Calculated properties

We ran DFT-LDA on the SnGeSb₂Te₅ (010) surface in Cm (12.4 Å film) and found that its electron affinity (EA) is 4.1 eV.
When Hf₂AlRbS₅O in Amm2 is calculated with DFT (PBE) (remark: doubtful), the average electron effective mass is 0.70 m_e.
We ran HSE06@PBE on ordered Hg₀.₅Mg₀.₅Se in P3m1 and found that its theoretical energy band gap is 1.1 eV.
We ran HSE06@PBE on the SrSO₃ (010) surface in P2₁/m (15.7 Å film) and found that its theoretical direct band gap is 5.489 eV.
When an arsenic-on-sulfur substitution (As_S) in MoSTe in P3̄m1 (1 in 8) is calculated with PBE+D3(BJ), the lattice parameter a is 3.329 angstrom, the c is 12.81 angstrom, the average bond length at the dopant site (3 nearest neighbors) is 2.529 angstrom and the per-atom volume change ΔV/V0 is 0.082 %.
We ran PBE+D3(BJ) on an ultrathin sheet of MoWS₂Se₂ in Cm (2 layers) (remark: doubtful) and found that its ionization potential is 5.1 eV.
When the (110) surface of HgTe in F-43m (7.1 Å film) is calculated with DFT-LDA, the electron affinity (EA) is 3.8 eV. Experimentally, HgTe (F-43m) has an electron affinity of 5.5 eV.
We ran DFT (PBE) on the ZnCuNiTi (110) surface in P4mm (6.5 Å film) and found that its γ_surf is 1.4 J/m2.
When the (100) surface of Lu2Pd2Pb in P4/mbm (3.8 Å film) is calculated with r2SCAN meta-GGA, the γ_surf is 1.3 J/m2.
We ran DFT-LDA on the ZnHgCdTe₃ (010) surface in Imm2 (6.9 Å film) (remark: doubtful: it includes the strain energy of another functional's geometry) and found that its γ_surf is 0.3 J/m2.
When an ultrathin sheet of GaScS₃ in P3m1 (1 layer) is calculated with DFT-LDA (remark: doubtful), the electron affinity (EA) is 4.3 eV.
We ran DFT-LDA on the GaCoHf (101̄0) surface in P6̄2m (6.0 Å film) and found that its work function is 3.7 eV.